Relaxed structures from a DFT study of Si on Hf's site next to a vacancy of Hf in HfO2 (P21/c)

They can include metastable forms, forms that only their symmetry keeps from distorting, and reference structures, such as a clean host or a free molecule. Many lattices were held, and may come from another functional. Learned potentials proposed many of the starting structures, and made any amorphous part.

A supercell with the defect (30 Hf, 64 O and 1 Si atoms, charge -3, net moment 1 μB), relaxed in r2SCAN:
95
Lattice="1.7293 0 -10.4475 9.3624 0 5.2101 -5.1136 -10.3633 0.0068" pbc="T T T"
O -1.216 -8.653 -9.508
Hf 0.439 -2.319 -9.387
O -0.738 -6.033 -8.647
Si -0.806 -9.693 -8.28
O 0.768 -9.066 -8.017
O 1.066 -3.93 -7.961
O 1.578 -6.579 -7.739
O 1.413 -1.473 -7.687
O -1.732 -9.466 -7.012
O 3.373 -4.309 -7.003
Hf -0.021 -5.419 -6.747
Hf 5.097 -5.437 -6.721
Hf 2.089 -2.835 -6.343
Hf 7.227 -2.718 -6.317
Hf 2.17 -8.02 -6.219
O 4.01 -2.014 -6.199
O -1.199 -6.908 -6.039
O 3.876 -6.869 -5.998
O 5.642 -8.995 -5.458
O 5.712 -3.966 -5.318
O 0.579 -3.921 -5.334
O 0.691 -8.994 -5.191
O 1.119 -6.382 -5.119
O 6.277 -6.448 -5.098
O 1.151 -1.26 -5.128
O 6.283 -1.373 -4.996
O 2.996 -8.669 -4.401
O -2.206 -8.606 -4.39
O 8.084 -3.479 -4.429
O 2.911 -3.446 -4.396
Hf -0.443 -7.591 -4.151
Hf 4.727 -7.632 -4.108
Hf 4.687 -2.373 -4.141
Hf -0.457 -2.343 -4.149
Hf 1.71 -10.165 -3.738
Hf -3.357 -10.149 -3.703
Hf 1.789 -4.966 -3.675
Hf 6.896 -4.94 -3.714
O 3.506 -0.842 -3.493
O 8.58 -0.844 -3.461
O 3.508 -6.059 -3.412
O -1.635 -6.019 -3.426
O 0.137 -9.041 -2.678
O 0.194 -3.829 -2.72
O 5.315 -3.833 -2.723
O 5.127 -8.9 -2.567
O 0.695 -1.321 -2.551
O 0.675 -6.541 -2.515
O 5.851 -6.475 -2.489
O 5.775 -1.335 -2.491
O -2.625 -9.527 -1.767
O 2.452 -9.542 -1.805
O 2.486 -4.371 -1.768
O 7.633 -4.311 -1.804
Hf -0.902 -5.373 -1.555
Hf 9.387 -0.196 -1.622
Hf 4.229 -5.417 -1.529
Hf 4.227 -0.226 -1.528
Hf 1.343 -8.031 -1.097
Hf 6.409 -8.012 -1.107
Hf 1.305 -2.759 -1.075
Hf 6.455 -2.794 -1.093
O 3.1 -1.806 -0.892
O -2.066 -6.897 -0.794
O 3.065 -6.941 -0.814
O 8.164 -1.715 -0.813
O -0.241 -9.107 -0.091
O 4.867 -9.137 -0.063
O -0.24 -3.96 -0.109
O 4.891 -3.931 -0.11
O 0.166 -1.354 -0.051
O 5.372 -1.247 0.044
O 0.305 -6.407 0.076
O 5.344 -6.44 0.123
O 2.048 -8.636 0.822
O 2.065 -3.426 0.833
O 7.179 -3.439 0.813
Hf -1.228 -7.439 1.036
Hf 3.786 -7.586 1.092
Hf 3.833 -2.375 1.097
Hf 6.002 -4.953 1.542
Hf 0.928 -4.941 1.515
Hf 0.855 -10.212 1.557
O 2.728 -0.797 1.601
O 2.628 -6.056 1.81
O 7.756 -0.82 1.775
O 4.452 -9.042 2.494
O 4.388 -3.903 2.504
O 5.121 -1.475 2.55
O 4.932 -6.565 2.749
O 1.54 -9.488 3.388
O 6.735 -4.295 3.417
Hf 8.481 -0.209 3.724
Hf 5.541 -8.048 4.174
O 7.208 -1.657 4.405

A supercell with the defect (30 Hf, 64 O and 1 Si atoms, charge -3, net moment 1 μB), relaxed in HSE06:
95
Lattice="1.7293 0 -10.4475 9.3624 0 5.2101 -5.1136 -10.3633 0.0068" pbc="T T T"
O -1.2 -8.665 -9.533
Hf 0.429 -2.321 -9.389
O -0.749 -6.048 -8.633
Si -0.799 -9.694 -8.297
O 0.77 -9.074 -8.038
O 1.071 -3.94 -7.969
O 1.563 -6.585 -7.731
O 1.391 -1.489 -7.678
O -1.726 -9.435 -7.039
O 3.379 -4.293 -7.026
Hf -0.027 -5.424 -6.748
Hf 5.087 -5.43 -6.723
Hf 2.079 -2.851 -6.345
Hf 7.232 -2.714 -6.317
Hf 2.184 -8.011 -6.208
O 3.988 -1.974 -6.18
O -1.21 -6.891 -6.018
O 3.87 -6.852 -5.976
O 5.65 -8.988 -5.47
O 5.716 -3.956 -5.328
O 0.581 -3.92 -5.342
O 0.708 -8.98 -5.183
O 1.11 -6.379 -5.111
O 6.268 -6.447 -5.091
O 1.145 -1.265 -5.122
O 6.278 -1.382 -4.981
O 3.015 -8.69 -4.417
O -2.195 -8.621 -4.405
O 2.922 -3.467 -4.415
O 8.092 -3.495 -4.447
Hf -0.445 -7.591 -4.151
Hf 4.729 -7.636 -4.106
Hf 4.688 -2.376 -4.128
Hf -0.459 -2.341 -4.15
Hf 1.713 -10.165 -3.738
Hf -3.354 -10.149 -3.704
Hf 1.798 -4.966 -3.672
Hf 6.9 -4.941 -3.716
O 3.5 -0.855 -3.483
O 3.5 -6.077 -3.393
O -1.645 -6.031 -3.41
O 8.571 -0.857 -3.445
O 0.144 -9.045 -2.683
O 0.206 -3.83 -2.727
O 5.327 -3.836 -2.73
O 5.128 -8.9 -2.565
O 0.665 -6.541 -2.507
O 5.843 -6.473 -2.481
O 0.687 -1.317 -2.548
O 5.765 -1.336 -2.484
O -2.619 -9.512 -1.783
O 2.457 -9.531 -1.82
O 2.498 -4.358 -1.783
O 7.642 -4.297 -1.821
Hf -0.905 -5.373 -1.556
Hf 9.382 -0.195 -1.625
Hf 4.226 -5.421 -1.528
Hf 4.222 -0.224 -1.531
Hf 1.346 -8.033 -1.095
Hf 6.412 -8.012 -1.106
Hf 1.306 -2.759 -1.075
Hf 6.462 -2.796 -1.092
O 3.091 -1.791 -0.881
O -2.074 -6.88 -0.78
O 3.056 -6.929 -0.798
O 8.155 -1.701 -0.796
O -0.23 -9.105 -0.1
O 4.878 -9.137 -0.065
O -0.229 -3.962 -0.116
O 4.904 -3.929 -0.118
O 0.15 -1.365 -0.058
O 5.362 -1.247 0.045
O 0.296 -6.41 0.085
O 5.332 -6.44 0.132
O 2.06 -8.653 0.805
O 7.188 -3.452 0.798
O 2.074 -3.439 0.814
Hf -1.231 -7.437 1.036
Hf 3.782 -7.586 1.092
Hf 3.833 -2.373 1.09
Hf 6.006 -4.95 1.543
Hf 0.934 -4.939 1.515
Hf 0.858 -10.217 1.557
O 2.726 -0.809 1.616
O 2.617 -6.071 1.825
O 7.75 -0.832 1.792
O 4.46 -9.042 2.487
O 4.395 -3.905 2.495
O 5.121 -1.48 2.546
O 4.919 -6.562 2.758
O 1.539 -9.472 3.372
O 6.744 -4.278 3.4
Hf 8.478 -0.208 3.723
Hf 5.543 -8.043 4.168
O 7.192 -1.634 4.424

A supercell with the defect (30 Hf, 64 O and 1 Si atoms, charge -3, net moment 1 μB), relaxed in PBEsol:
95
Lattice="1.7293 0 -10.4475 9.3624 0 5.2101 -5.1136 -10.3633 0.0068" pbc="T T T"
O -1.208 -8.654 -9.52
Hf 0.44 -2.318 -9.382
O -0.736 -6.031 -8.646
Si -0.8 -9.691 -8.277
O 0.781 -9.06 -8.01
O 1.08 -3.925 -7.957
O 1.582 -6.576 -7.738
O 1.41 -1.469 -7.685
O -1.736 -9.448 -7.009
O 3.375 -4.332 -6.986
Hf -0.012 -5.415 -6.746
Hf 5.114 -5.448 -6.717
Hf 2.114 -2.816 -6.328
Hf 7.224 -2.726 -6.317
Hf 2.164 -8.028 -6.222
O 3.998 -2.042 -6.16
O -1.203 -6.898 -6.034
O 3.875 -6.871 -6.001
O 5.637 -8.997 -5.457
O 5.726 -3.981 -5.314
O 0.583 -3.922 -5.326
O 0.688 -8.996 -5.189
O 6.279 -6.457 -5.098
O 1.12 -6.385 -5.121
O 1.143 -1.254 -5.125
O 6.29 -1.369 -5.004
O 2.996 -8.669 -4.405
O -2.206 -8.604 -4.389
O 8.089 -3.478 -4.429
O 2.899 -3.447 -4.371
Hf -0.441 -7.586 -4.152
Hf 4.674 -2.369 -4.166
Hf -0.456 -2.343 -4.151
Hf 4.727 -7.629 -4.105
Hf 1.707 -10.163 -3.736
Hf -3.361 -10.143 -3.7
Hf 1.776 -4.967 -3.673
Hf 6.894 -4.936 -3.713
O 3.498 -0.844 -3.483
O 8.578 -0.843 -3.461
O 3.501 -6.061 -3.414
O -1.636 -6.019 -3.425
O 0.136 -9.04 -2.677
O 0.189 -3.829 -2.715
O 5.314 -3.834 -2.726
O 5.12 -8.898 -2.562
O 0.692 -1.323 -2.55
O 0.671 -6.544 -2.515
O 5.849 -6.474 -2.492
O 5.776 -1.333 -2.498
O -2.624 -9.528 -1.768
O 2.453 -9.543 -1.806
O 2.481 -4.376 -1.763
O 7.639 -4.308 -1.808
Hf -0.903 -5.379 -1.553
Hf 9.386 -0.201 -1.617
Hf 4.229 -5.417 -1.533
Hf 4.23 -0.234 -1.531
Hf 1.34 -8.037 -1.097
Hf 6.402 -8.007 -1.103
Hf 1.298 -2.764 -1.075
Hf 6.45 -2.798 -1.102
O 3.095 -1.807 -0.885
O -2.069 -6.897 -0.792
O 3.063 -6.941 -0.814
O 8.159 -1.715 -0.813
O -0.239 -9.11 -0.09
O 4.866 -9.135 -0.059
O -0.24 -3.963 -0.105
O 4.891 -3.931 -0.112
O 0.165 -1.355 -0.05
O 5.372 -1.248 0.039
O 0.306 -6.406 0.073
O 5.342 -6.435 0.121
O 2.05 -8.636 0.821
O 2.066 -3.428 0.839
O 7.178 -3.44 0.809
Hf -1.225 -7.433 1.037
Hf 3.788 -7.581 1.091
Hf 3.84 -2.376 1.095
Hf 0.925 -4.941 1.512
Hf 6.003 -4.947 1.54
Hf 0.855 -10.21 1.552
O 2.729 -0.809 1.613
O 2.628 -6.056 1.813
O 7.756 -0.818 1.773
O 4.45 -9.041 2.498
O 4.387 -3.907 2.506
O 5.128 -1.48 2.544
O 4.936 -6.57 2.746
O 1.541 -9.493 3.389
O 6.735 -4.296 3.416
Hf 8.48 -0.216 3.722
Hf 5.539 -8.055 4.173
O 7.207 -1.661 4.405

A supercell with the defect (30 Hf, 64 O and 1 Si atoms, charge -3, net moment 1 μB), relaxed in RPBE:
95
Lattice="1.7293 0 -10.4475 9.3624 0 5.2101 -5.1136 -10.3633 0.0068" pbc="T T T"
O -1.262 -8.627 -9.447
Hf 0.455 -2.313 -9.384
O -0.713 -5.997 -8.679
Si -0.825 -9.702 -8.244
O 0.758 -9.066 -7.978
O 1.066 -3.913 -7.95
O 1.598 -6.582 -7.747
O 1.453 -1.444 -7.707
O 3.361 -4.344 -6.96
O -1.742 -9.543 -6.944
Hf -0.01 -5.411 -6.746
Hf 5.113 -5.448 -6.719
Hf 2.114 -2.801 -6.338
Hf 7.221 -2.721 -6.316
Hf 2.15 -8.035 -6.224
O 4.034 -2.041 -6.224
O -1.174 -6.944 -6.078
O 3.889 -6.898 -6.035
O 5.634 -9.013 -5.434
O 5.709 -3.979 -5.307
O 0.577 -3.922 -5.324
O 0.663 -9.022 -5.201
O 6.293 -6.451 -5.106
O 1.133 -6.384 -5.127
O 1.159 -1.248 -5.137
O 6.287 -1.349 -5.028
O -2.228 -8.572 -4.355
O 2.964 -8.629 -4.369
O 2.886 -3.404 -4.355
O 8.068 -3.442 -4.392
Hf -0.438 -7.594 -4.152
Hf 4.679 -2.363 -4.169
Hf -0.456 -2.347 -4.153
Hf 4.729 -7.631 -4.107
Hf 1.704 -10.165 -3.737
Hf -3.358 -10.146 -3.701
Hf 1.782 -4.963 -3.676
Hf 6.894 -4.935 -3.711
O -1.612 -5.991 -3.459
O 3.521 -0.81 -3.514
O 8.6 -0.813 -3.496
O 3.527 -6.024 -3.447
O 0.123 -9.035 -2.668
O 0.175 -3.826 -2.71
O 5.3 -3.827 -2.719
O 5.142 -8.91 -2.576
O 0.706 -1.327 -2.557
O 0.689 -6.546 -2.523
O 5.864 -6.484 -2.499
O 5.79 -1.335 -2.505
O 2.442 -9.568 -1.774
O 7.614 -4.344 -1.77
O -2.644 -9.56 -1.732
O 2.461 -4.402 -1.735
Hf -0.903 -5.379 -1.553
Hf 9.396 -0.198 -1.626
Hf 4.233 -5.412 -1.533
Hf 4.228 -0.233 -1.525
Hf 1.341 -8.032 -1.095
Hf 6.416 -8.019 -1.111
Hf 1.3 -2.758 -1.073
Hf 6.448 -2.795 -1.097
O 3.12 -1.841 -0.919
O 3.083 -6.967 -0.844
O -2.053 -6.937 -0.817
O 8.183 -1.746 -0.849
O -0.259 -9.115 -0.075
O 4.854 -9.139 -0.062
O -0.257 -3.96 -0.101
O 4.874 -3.936 -0.1
O 0.195 -1.329 -0.036
O 5.385 -1.247 0.043
O 0.312 -6.406 0.068
O 5.363 -6.438 0.11
O 7.16 -3.414 0.84
O 2.026 -8.603 0.855
O 2.043 -3.402 0.867
Hf -1.232 -7.45 1.043
Hf 3.791 -7.584 1.088
Hf 3.828 -2.372 1.106
Hf 5.998 -4.956 1.54
Hf 0.921 -4.946 1.512
Hf 0.852 -10.21 1.562
O 2.706 -0.787 1.566
O 7.769 -0.793 1.742
O 2.65 -6.025 1.78
O 4.437 -9.04 2.504
O 4.377 -3.897 2.514
O 5.106 -1.462 2.558
O 4.952 -6.574 2.739
O 1.531 -9.52 3.423
O 6.712 -4.331 3.45
Hf 8.486 -0.213 3.726
Hf 5.535 -8.059 4.181
O 7.239 -1.701 4.367
